Relaxed structures from a DFT study of the reaction O-H* + O-Ti(C5Me5)(OMe)2* → (O)2Ti(C5Me5)(OMe)* + MeOH (later ligand exchange; following O-H* + Ti(C5Me5)(OMe)3 → O-Ti(C5Me5)(OMe)2* + MeOH; the grafted Ti is bonded to one O of the surface) on amorphous SiO2 with 4.1 OH per nm²

They can include metastable forms, forms that only their symmetry keeps from distorting, and reference structures, such as a clean host or a free molecule. Many lattices were held, and may come from another functional. Learned potentials proposed many of the starting structures, and made any amorphous part.

A slab (11 C, 28 H, 61 O, 29 Si and 1 Ti atoms), relaxed in r2SCAN+rVV10 with the first 34 atoms held:
130
Lattice="12.0481 0 0 -0.1842 12.0409 0 0 0 27.5" pbc="T T F"
H 6.495 8.504 6
H 1.397 2.37 6.221
H 5.891 4.253 6.189
H 11.44 11.547 6.235
O 0.269 11.591 6.618
O 0.771 2.226 6.933
O 8.161 3.645 7.092
H 10.633 4.226 7.212
Si 6.606 3.958 7.436
Si 6.571 8.685 7.449
Si 0.771 0.764 7.654
O 7.192 10.182 7.743
H 2.94 4.14 7.884
Si 9.444 3.98 8.027
O 5.941 2.668 8.148
O 7.549 7.546 8.092
O 5.076 8.57 8.086
O 2.237 0.405 8.21
O 6.488 5.182 8.481
O 9.145 0.083 8.704
O 11.695 0.874 8.784
O 9.067 5.368 8.81
O 3.884 10.753 8.875
O 9.703 2.679 8.951
Si 7.654 6.183 8.968
Si 7.948 10.878 9
Si 3.326 0.06 9.347
Si 10.2 1.178 9.301
Si 4.285 9.267 9.312
O 8.806 9.659 9.647
O 2.968 8.441 9.835
O 6.863 11.426 10.101
O 5.329 9.28 10.562
O 2.308 11.819 10.685
Si 3 4.306 9.339
O 2.993 5.9 9.491
O 4.474 1.164 9.664
Si 5.362 2.522 9.668
O 4.37 3.746 9.988
O 1.786 3.628 10.182
O 7.318 6.424 10.534
Si 2.845 7.034 10.605
O 6.537 2.653 10.799
O 10.369 1.089 10.899
Si 9.218 9.466 11.203
O 1.42 6.813 11.352
O 10.724 9.973 11.407
O 11.736 3.259 11.628
O 4.136 7.047 11.602
Si 1.302 3.338 11.704
O 9.015 7.955 11.706
Si 7.136 11.489 11.703
O 9.072 3.17 11.811
Si 4.977 8.413 11.921
O 7.995 0.869 11.965
Si 10.467 2.319 11.955
Si 7.626 2.433 11.984
Si 7.669 7.078 11.963
Si 2.029 0.318 12.132
O 8.215 10.365 12.102
O 1.992 1.95 12.229
O 0.338 11.844 12.327
O 6.425 8.001 12.499
O 1.675 4.594 12.699
Si 11.51 10.55 12.693
Si 1.178 6.149 12.824
O 5.922 11.353 12.767
O 4.001 9.294 12.859
O 7.949 6.017 13.145
O 0.447 9.339 13.115
O 2.792 11.673 13.259
O 10.73 1.717 13.427
O 11.716 6.209 13.437
O 7.127 2.705 13.503
O 1.983 7.179 13.811
O 10.434 11.076 13.802
Si 3.4 10.332 13.95
Si 1.22 8.548 14.304
Si 10.311 0.513 14.436
Si 5.988 11.282 14.421
H 8 10.308 14.529
O 9.645 7.335 14.648
O 8.725 0.751 14.667
Si 8.298 6.401 14.701
Si 7.467 1.778 14.817
H 0.498 2.763 14.875
Si 11.165 6.836 14.865
O 2.309 9.574 14.881
O 7.116 10.21 14.904
O 6.257 0.73 15.034
O 4.584 10.721 14.956
H 6.968 8.153 15.185
O 0.062 8.085 15.328
O 7.1 7.22 15.415
O 8.629 5.072 15.56
O 11.107 0.536 15.833
H 7.724 3.702 15.831
C 0.415 3.131 15.902
H 0.827 4.141 15.957
O 7.638 2.754 16.085
O 11.229 5.777 16.066
H 11.015 1.407 16.272
O 11.088 3.134 16.285
H 0.984 2.463 16.556
Ti 10.04 4.576 16.764
H 6.795 5.789 17.577
H 8.166 7.58 17.733
H 9.891 7.956 17.676
H 6.604 4.1 18.058
H -0.051 7.123 18.138
H 9.265 1.658 18.345
C 7.041 5.056 18.35
C 9.111 7.467 18.267
C 9.432 6.034 18.529
C 8.514 4.948 18.554
H 7.673 2.308 18.712
C 9.253 3.759 18.835
C 10.734 5.522 18.81
H 0.824 5.732 18.776
H 11.572 2.198 18.867
C -0.073 6.341 18.901
C 8.726 2.369 18.98
C 10.622 4.119 19
H 0.648 3.549 19.052
H 9.031 8.023 19.209
C 11.716 3.168 19.348
H 6.554 5.379 19.277
H -0.009 6.829 19.88
H 8.843 2.028 20.015
H 11.745 2.994 20.43

A slab (11 C, 28 H, 61 O, 29 Si and 1 Ti atoms), relaxed in r2SCAN+rVV10 with the first 34 atoms held:
130
Lattice="12.0481 0 0 -0.1842 12.0409 0 0 0 27.5" pbc="T T F"
H 6.495 8.504 6
H 1.397 2.37 6.221
H 5.891 4.253 6.189
H 11.44 11.547 6.235
O 0.269 11.591 6.618
O 0.771 2.226 6.933
O 8.161 3.645 7.092
H 10.633 4.226 7.212
Si 6.606 3.958 7.436
Si 6.571 8.685 7.449
Si 0.771 0.764 7.654
O 7.192 10.182 7.743
H 2.94 4.14 7.884
Si 9.444 3.98 8.027
O 5.941 2.668 8.148
O 7.549 7.546 8.092
O 5.076 8.57 8.086
O 2.237 0.405 8.21
O 6.488 5.182 8.481
O 9.145 0.083 8.704
O 11.695 0.874 8.784
O 9.067 5.368 8.81
O 3.884 10.753 8.875
O 9.703 2.679 8.951
Si 7.654 6.183 8.968
Si 7.948 10.878 9
Si 3.326 0.06 9.347
Si 10.2 1.178 9.301
Si 4.285 9.267 9.312
O 8.806 9.659 9.647
O 2.968 8.441 9.835
O 6.863 11.426 10.101
O 5.329 9.28 10.562
O 2.308 11.819 10.685
Si 3.023 4.287 9.314
O 3.044 5.885 9.417
O 4.468 1.162 9.654
Si 5.356 2.512 9.662
O 4.384 3.747 9.993
O 1.809 3.553 10.097
O 7.325 6.415 10.538
Si 2.851 7.005 10.53
O 6.506 2.603 10.803
O 10.329 1.107 10.9
O 1.374 6.756 11.158
Si 9.161 9.499 11.248
O 11.712 3.311 11.454
Si 1.28 3.296 11.609
O 4.119 7.011 11.558
O 8.988 3.22 11.689
O 8.99 7.973 11.72
O 10.59 10.079 11.686
Si 7.065 11.504 11.709
Si 10.412 2.433 11.838
Si 4.952 8.381 11.901
Si 7.586 2.445 11.997
Si 7.659 7.074 11.97
Si 1.985 0.259 12.142
O 7.936 0.868 12.07
O 8.096 10.346 12.12
O 1.905 1.899 12.192
O 0.325 11.75 12.415
O 1.723 4.57 12.545
O 6.388 7.958 12.501
Si 1.154 6.105 12.629
O 5.8 11.34 12.708
O 3.962 9.232 12.848
Si 11.353 10.657 12.998
O 7.972 6.036 13.164
O 11.7 6.064 13.226
O 10.643 1.975 13.341
O 2.734 11.588 13.275
O 7.097 2.813 13.497
O 1.912 7.213 13.56
O 0.034 9.344 13.623
Si 3.33 10.226 13.956
O 10.439 11.467 14.106
H 3.188 3.49 14.162
Si 1.098 8.373 14.389
Si 5.896 11.294 14.359
Si 10.309 0.993 14.571
H 7.995 10.557 14.625
Si 8.314 6.369 14.73
Si 11.278 6.283 14.805
O 9.817 6.975 14.809
O 6.173 0.756 14.903
O 8.72 1.114 14.892
Si 7.294 1.92 14.868
O 2.249 9.415 14.87
O 7.093 10.311 14.867
O 4.528 10.669 14.935
H 3.166 1.918 15
C 2.911 2.98 15.088
H 7.091 8.245 15.122
O 1.528 3.13 15.296
O 7.23 7.333 15.417
O 0.24 7.444 15.431
O 11.256 4.851 15.556
O 8.372 4.988 15.608
H 9.297 4.711 15.746
O 11.16 1.598 15.786
H 3.481 3.415 15.913
H 7.397 3.727 16.098
O 7.03 2.821 16.167
Ti 0.025 3.216 16.24
H 1.971 5.843 17.194
H 2.515 1.115 17.36
H 3.159 4.651 17.727
H 9.199 2.265 17.826
H 11.823 6.501 17.826
H 0.349 0.048 17.916
H 3.401 2.502 17.994
C 2.202 5.11 17.974
H 10.197 5.822 17.952
H 10.692 0.44 18.147
C 2.521 1.877 18.145
C 1.116 4.094 18.122
C 1.257 2.673 18.176
C 12.012 2.114 18.348
H 9.058 3.946 18.34
C 11.783 4.401 18.28
C 11.068 3.178 18.391
C 11.21 5.774 18.361
C 11.703 0.665 18.49
C 9.591 3.011 18.523
H 2.337 5.668 18.907
H 2.65 1.351 19.097
H 11.154 6.097 19.407
H 11.779 0.363 19.541
H 9.325 2.677 19.533

A slab (11 C, 28 H, 61 O, 29 Si and 1 Ti atoms), relaxed in r2SCAN+rVV10 with the first 34 atoms held:
130
Lattice="12.0481 0 0 -0.1842 12.0409 0 0 0 27.5" pbc="T T F"
H 6.495 8.504 6
H 1.397 2.37 6.221
H 5.891 4.253 6.189
H 11.44 11.547 6.235
O 0.269 11.591 6.618
O 0.771 2.226 6.933
O 8.161 3.645 7.092
H 10.633 4.226 7.212
Si 6.606 3.958 7.436
Si 6.571 8.685 7.449
Si 0.771 0.764 7.654
O 7.192 10.182 7.743
H 2.94 4.14 7.884
Si 9.444 3.98 8.027
O 5.941 2.668 8.148
O 7.549 7.546 8.092
O 5.076 8.57 8.086
O 2.237 0.405 8.21
O 6.488 5.182 8.481
O 9.145 0.083 8.704
O 11.695 0.874 8.784
O 9.067 5.368 8.81
O 3.884 10.753 8.875
O 9.703 2.679 8.951
Si 7.654 6.183 8.968
Si 7.948 10.878 9
Si 3.326 0.06 9.347
Si 10.2 1.178 9.301
Si 4.285 9.267 9.312
O 8.806 9.659 9.647
O 2.968 8.441 9.835
O 6.863 11.426 10.101
O 5.329 9.28 10.562
O 2.308 11.819 10.685
Si 3.025 4.288 9.314
O 3.045 5.886 9.416
O 4.467 1.162 9.654
Si 5.357 2.512 9.661
O 4.386 3.748 9.992
O 1.812 3.557 10.102
O 7.323 6.416 10.538
Si 2.852 7.005 10.532
O 6.508 2.603 10.802
O 10.33 1.107 10.9
O 1.377 6.753 11.162
Si 9.159 9.499 11.249
O 11.714 3.31 11.454
Si 1.282 3.297 11.612
O 4.12 7.011 11.559
O 8.99 3.219 11.69
O 8.989 7.972 11.72
O 10.586 10.082 11.69
Si 7.064 11.505 11.71
Si 10.415 2.432 11.839
Si 4.951 8.382 11.901
Si 7.588 2.445 11.996
Si 7.657 7.076 11.969
Si 1.985 0.257 12.142
O 7.937 0.867 12.069
O 8.093 10.345 12.12
O 1.906 1.897 12.193
O 0.323 11.752 12.411
O 6.388 7.961 12.5
O 1.72 4.567 12.555
Si 1.153 6.102 12.633
O 5.799 11.343 12.708
O 3.961 9.232 12.847
Si 11.354 10.66 12.999
O 7.966 6.037 13.164
O 11.697 6.068 13.226
O 10.648 1.975 13.342
O 2.732 11.586 13.275
O 7.098 2.812 13.496
O 1.912 7.207 13.567
O 0.039 9.345 13.618
Si 3.329 10.227 13.956
O 10.449 11.47 14.115
H 3.15 2.762 14.198
Si 1.098 8.374 14.388
Si 5.895 11.296 14.36
Si 10.312 0.997 14.575
H 7.995 10.569 14.638
Si 8.304 6.382 14.729
Si 11.264 6.296 14.801
O 9.806 6.993 14.799
O 6.175 0.757 14.906
O 8.72 1.11 14.888
Si 7.297 1.919 14.866
O 2.251 9.412 14.871
O 7.093 10.313 14.868
O 4.529 10.667 14.934
H 3.196 4.328 15.04
C 2.894 3.279 15.127
H 7.083 8.261 15.115
O 1.505 3.192 15.334
O 7.218 7.348 15.41
O 0.233 7.45 15.428
O 11.225 4.867 15.556
O 8.362 5.008 15.615
O 11.154 1.612 15.793
H 9.289 4.733 15.751
H 3.442 2.812 15.949
H 7.399 3.733 16.088
O 7.04 2.824 16.163
Ti -0.01 3.242 16.259
H 2.014 5.838 17.257
H 2.368 1.085 17.404
H 3.144 4.555 17.69
H 11.915 6.573 17.81
H 9.085 2.45 17.853
H 10.258 5.969 17.899
H 0.131 0.097 18.004
C 2.227 5.06 17.997
H 3.294 2.416 18.107
C 1.087 4.107 18.144
H 10.492 0.573 18.202
C 2.383 1.827 18.21
C 1.158 2.682 18.221
H 9.025 4.158 18.289
C 11.769 4.481 18.277
C 11.256 5.878 18.333
C 11.886 2.188 18.387
C 10.994 3.295 18.396
C 9.509 3.207 18.52
C 11.507 0.758 18.555
H 2.433 5.568 18.945
H 2.458 1.272 19.151
H 11.188 6.21 19.376
H 9.219 2.932 19.54
H 11.553 0.477 19.614

A slab (11 C, 28 H, 61 O, 29 Si and 1 Ti atoms), relaxed in r2SCAN+rVV10 with the first 34 atoms held:
130
Lattice="12.0481 0 0 -0.1842 12.0409 0 0 0 27.5" pbc="T T F"
H 6.495 8.504 6
H 1.397 2.37 6.221
H 5.891 4.253 6.189
H 11.44 11.547 6.236
O 0.269 11.59 6.618
O 0.771 2.226 6.933
O 8.161 3.645 7.092
H 10.634 4.226 7.212
Si 6.606 3.958 7.436
Si 6.571 8.685 7.449
Si 0.771 0.764 7.654
O 7.192 10.182 7.744
H 2.94 4.14 7.884
Si 9.444 3.98 8.027
O 5.941 2.668 8.148
O 7.549 7.546 8.092
O 5.076 8.57 8.086
O 2.237 0.405 8.21
O 6.488 5.182 8.481
O 9.145 0.083 8.704
O 11.695 0.874 8.784
O 9.067 5.368 8.81
O 3.884 10.753 8.875
O 9.703 2.679 8.951
Si 7.654 6.183 8.968
Si 7.948 10.878 9
Si 3.326 0.06 9.346
Si 10.2 1.178 9.301
Si 4.285 9.267 9.312
O 8.806 9.659 9.647
O 2.968 8.441 9.835
O 6.863 11.426 10.101
O 5.329 9.28 10.562
O 2.308 11.819 10.685
Si 3.017 4.301 9.328
O 3.002 5.897 9.465
O 4.468 1.167 9.658
Si 5.36 2.517 9.664
O 4.389 3.756 9.988
O 1.813 3.59 10.148
O 7.332 6.406 10.543
Si 2.841 7.024 10.58
O 6.529 2.612 10.794
O 10.357 1.106 10.901
Si 9.188 9.473 11.221
O 1.4 6.79 11.293
O 11.738 3.304 11.531
O 10.664 10.019 11.52
O 4.127 7.032 11.584
O 9.039 3.209 11.713
Si 1.307 3.323 11.667
O 9.001 7.957 11.72
Si 7.11 11.504 11.702
Si 10.451 2.4 11.882
Si 4.967 8.397 11.912
O 7.981 0.871 12.043
Si 7.623 2.447 11.979
Si 7.666 7.062 11.978
Si 2.009 0.293 12.139
O 8.16 10.357 12.108
O 1.956 1.927 12.216
O 0.324 11.817 12.375
O 6.411 7.979 12.492
O 1.717 4.579 12.643
O 5.858 11.357 12.717
Si 1.187 6.123 12.768
Si 11.412 10.613 12.824
O 3.994 9.267 12.861
O 7.951 6.03 13.19
O 2.768 11.632 13.261
O 10.685 1.889 13.381
O 11.74 6.109 13.406
O 0.23 9.362 13.372
O 7.149 2.802 13.483
O 1.968 7.203 13.717
O 10.348 11.278 13.887
Si 3.385 10.294 13.954
Si 1.175 8.487 14.363
Si 5.959 11.321 14.366
Si 10.313 0.761 14.471
H 8.033 10.47 14.464
Si 8.275 6.473 14.741
O 9.731 7.223 14.695
O 7.157 10.322 14.846
O 6.243 0.774 14.935
O 8.772 1.057 14.883
Si 7.375 1.922 14.852
Si 11.215 6.61 14.884
O 2.299 9.519 14.885
O 4.587 10.712 14.936
H 7.065 8.387 14.994
O 7.153 7.477 15.322
O 0.157 7.808 15.428
O 11.325 0.893 15.725
O 8.41 5.213 15.752
H 7.467 3.817 15.948
O 11.188 5.408 15.956
H 11.296 1.764 16.147
O 7.169 2.895 16.11
Ti 9.782 4.88 17.048
H 8.671 8.463 17.047
H 10.434 8.539 17.097
O 9.968 3.075 17.185
H 9.99 1.066 17.618
H 6.876 7.261 17.643
C 9.543 8.307 17.682
H 8.461 1.9 17.956
C 9.549 1.992 17.994
H 6.443 5.598 18.014
H 0.206 7.554 17.954
H 0.777 5.929 18.31
C 9.578 6.93 18.259
C 7.008 6.463 18.371
H 9.491 9.038 18.499
C 8.446 6.132 18.587
C 0.101 6.719 18.646
C 10.737 6.245 18.723
H 9.87 2.138 19.028
H 7.34 3.479 19.149
H 11.836 3.494 19.344
C 8.899 4.973 19.275
H 6.553 6.778 19.318
C 10.318 5.041 19.358
H 0.445 7.05 19.633
C 7.97 3.98 19.891
C 11.25 4.096 20.046
H 8.499 3.21 20.453
H 7.294 4.494 20.583
H 10.714 3.412 20.707
H 11.963 4.655 20.659

A slab (11 C, 28 H, 61 O, 29 Si and 1 Ti atoms), relaxed in r2SCAN+rVV10 with the first 34 atoms held:
130
Lattice="12.0481 0 0 -0.1842 12.0409 0 0 0 27.5" pbc="T T F"
H 6.495 8.504 6
H 1.397 2.37 6.221
H 5.891 4.253 6.189
H 11.44 11.547 6.236
O 0.269 11.59 6.618
O 0.771 2.226 6.933
O 8.161 3.645 7.092
H 10.634 4.226 7.212
Si 6.606 3.958 7.436
Si 6.571 8.685 7.449
Si 0.771 0.764 7.654
O 7.192 10.182 7.744
H 2.94 4.14 7.884
Si 9.444 3.98 8.027
O 5.941 2.668 8.148
O 7.549 7.546 8.092
O 5.076 8.57 8.086
O 2.237 0.405 8.21
O 6.488 5.182 8.481
O 9.145 0.083 8.704
O 11.695 0.874 8.784
O 9.067 5.368 8.81
O 3.884 10.753 8.875
O 9.703 2.679 8.951
Si 7.654 6.183 8.968
Si 7.948 10.878 9
Si 3.326 0.06 9.346
Si 10.2 1.178 9.301
Si 4.285 9.267 9.312
O 8.806 9.659 9.647
O 2.968 8.441 9.835
O 6.863 11.426 10.101
O 5.329 9.28 10.562
O 2.308 11.819 10.685
Si 3.026 4.289 9.314
O 3.052 5.887 9.413
O 4.468 1.162 9.655
Si 5.357 2.512 9.661
O 4.386 3.747 9.994
O 1.813 3.563 10.106
O 7.322 6.417 10.537
Si 2.855 7.003 10.53
O 6.509 2.602 10.8
O 10.331 1.107 10.9
O 1.381 6.747 11.158
Si 9.159 9.5 11.249
O 11.715 3.309 11.458
Si 1.283 3.297 11.616
O 4.121 7.01 11.559
O 8.991 3.219 11.692
O 8.989 7.972 11.72
O 10.585 10.083 11.692
Si 7.064 11.504 11.709
Si 10.416 2.43 11.841
Si 4.951 8.382 11.901
Si 7.588 2.444 11.995
Si 7.656 7.076 11.968
Si 1.985 0.257 12.143
O 7.937 0.867 12.069
O 8.092 10.344 12.121
O 1.908 1.897 12.195
O 0.323 11.753 12.414
O 6.388 7.962 12.501
O 1.718 4.566 12.564
Si 1.154 6.103 12.631
O 5.798 11.342 12.707
O 3.96 9.231 12.847
Si 11.352 10.661 13.002
O 7.963 6.036 13.162
O 11.694 6.074 13.217
O 10.648 1.974 13.345
O 2.733 11.585 13.275
O 7.093 2.812 13.492
O 1.909 7.21 13.564
O 0.034 9.347 13.624
Si 3.328 10.225 13.956
O 10.445 11.471 14.116
H 3.147 2.786 14.236
Si 1.095 8.374 14.389
Si 5.894 11.294 14.358
Si 10.308 0.998 14.578
H 7.995 10.568 14.632
Si 8.301 6.384 14.726
Si 11.261 6.294 14.792
O 9.804 6.992 14.794
O 6.171 0.756 14.902
O 8.716 1.113 14.888
Si 7.291 1.92 14.863
O 2.249 9.412 14.871
O 7.093 10.314 14.866
O 4.529 10.664 14.934
H 3.183 4.346 15.088
H 7.087 8.268 15.107
C 2.895 3.292 15.171
O 1.509 3.187 15.391
O 0.23 7.445 15.427
O 7.219 7.355 15.405
O 11.223 4.861 15.538
O 8.356 5.011 15.614
H 9.282 4.726 15.735
O 11.146 1.61 15.801
H 3.457 2.827 15.985
H 7.389 3.736 16.08
O 7.029 2.827 16.156
Ti -0.028 3.244 16.277
H 1.657 6.064 17.334
H 2.507 1.29 17.605
H 2.909 4.861 17.65
H 9.107 2.202 17.794
H 9.934 5.799 17.845
H 11.527 6.562 17.808
C 1.973 5.277 18.025
H 0.403 0.135 18.136
H 10.714 0.446 18.109
H 3.283 2.768 18.184
C 0.923 4.225 18.179
C 2.438 2.097 18.34
C 1.131 2.815 18.28
H 8.87 3.878 18.287
C 11.572 4.466 18.279
C 10.922 5.805 18.311
C 11.91 2.195 18.409
C 10.914 3.211 18.391
C 9.445 2.973 18.492
C 11.656 0.738 18.578
H 2.189 5.758 18.986
H 2.564 1.639 19.328
H 10.788 6.13 19.349
H 9.176 2.635 19.499
H 11.595 0.484 19.643
